When Heusler TiFe2Sn (-0.5% (001) biaxial strain) is calculated with PW91 (remark: doubtful), the DOS within ~0.2 eV of EF is 0.112 states/eV per atom.

When monoclinic ordered In0.4Ga0.2Al0.4P (space group Cm, no. 8) (-1% (010) biaxial strain) is calculated with PBE, the calculated minimum direct band gap is 1.605 eV.

We ran PBE on tetragonal Y3Si6N11 (space group P4bm, no. 100) (external pressure of 4.5 GPa) and found that its calculated minimum direct band gap is 3.135 eV.

We ran MACE-MPA-0 (machine-learned potential) on HfTi2IrSi4 (space group Pm) (-1.5% biaxial strain in the (001) plane) and found that its E_strain is 3.755 meV per atom and its ⟨σ∥⟩ (tension positive) is -2.683 GPa.

We ran MACE-MPA-0+D3(BJ) (machine-learned potential) on TlInP2 (space group R3m) (-2% biaxial strain in the (11-20) plane) and found that its E_strain is 6.337 meV per atom and its ⟨σ∥⟩ (tension positive) is -1.885 GPa.

When hexagonal MgSiN2 (space group P-6m2, no. 187) is calculated with PBE+D3(BJ), the V/N is 12.9 Å3/atom.

When orthorhombic Mn2CoNi (space group Pmmm, no. 47) (external pressure of 12 GPa) is calculated with rVV10, the magnetization M is 0.03 μB/atom.

We ran r2SCAN on trigonal Sc2AlN3 (space group P-3m1, no. 164) and found that its directionally averaged hole effective mass (harmonic mean) is 0.441 m₀.

When cubic TiMo (space group Pm-3m, no. 221) is calculated with EAM (force field), the compression modulus is 178 GPa.

We ran LDA on tetragonal Al3PAs2 (space group I-4m2, no. 119) and found that its lowest ω_opt(Γ) (< 0 if imaginary) is 92.36 cm⁻¹.

We ran PBE on monoclinic InSc2BN4 (space group Cm, no. 8) and found that its V/N is 14.4 Å3/atom.

We ran vdW-DF-C09 on cubic Ti3NbN4 (space group Pm-3m, no. 221) and found that its compression modulus is 308 GPa.

We ran SevenNet-0 (machine-learned potential) on cubic WCo3 (space group Pm-3m, no. 221) and found that its lowest ω_opt(Γ) (< 0 if imaginary) is 131.7 cm⁻¹.

When tetragonal ordered In0.5Al0.5P0.5As0.5 (space group P-4m2, no. 115) (keeping the InGaPAs lattice) is calculated with HSE06, the calculated minimum direct band gap is 1.583 eV.

When trigonal TiMoN2 (space group P3m1, no. 156) is calculated with PBEsol, the DOS within ~0.4 eV of EF is 0.447 states/eV per atom.

We ran LDA on trigonal Ge2Ga2S5 (space group P-3m1, no. 164) and found that its DOS within ~0.2 eV of EF is 0.108 states/eV per atom.

We ran PBEsol on hexagonal WN (space group P63/mmc, no. 194) and found that its DOS within ~0.2 eV of EF is 0.396 states/eV per atom and its average electron speed at the Fermi level is 8.042 10⁵ m/s.

When CaEuAl8 (space group Cmmm) is calculated with PBE, the a-axis length is 6.149 Å, the lattice constant b is 11.26 Å, the lattice constant c is 6.112 Å, the density is 3.202 g/cm³ and the mean NN distance is 2.745 Å.

We ran PBE on cubic ordered Mg0.75Zn0.25O (space group Pm-3m, no. 221) ([111] axis strained uniaxially by -3%) and found that its V/N is 9.6 Å3/atom.

When tetragonal PtSi (space group P4/nmm, no. 129) is calculated with optB88-vdW, the compression modulus is 160 GPa.

We ran revPBE on tetragonal K2BiNbO6 (space group P4/mmm, no. 123) (external pressure of 10 GPa) (remark: doubtful) and found that its DOS within ~0.2 eV of EF is 0.204 states/eV per atom.

We ran PBE on rhombohedral TiWCN (space group R3m, no. 160) and found that its DOS within ~0.2 eV of EF is 0.338 states/eV per atom and its average electron speed at the Fermi level is 6.164 10⁵ m/s.

When tetragonal BaSnHf2O6 (space group P4/mmm, no. 123) is calculated with MACE-MPA-0 (machine-learned potential) (remark: without LO-TO splitting), the highest-frequency Γ mode without LO–TO splitting is 741 cm⁻¹.

When V6NiSi (space group Pm-3) is calculated with PW91, the calculated bandgap is 0.00 eV.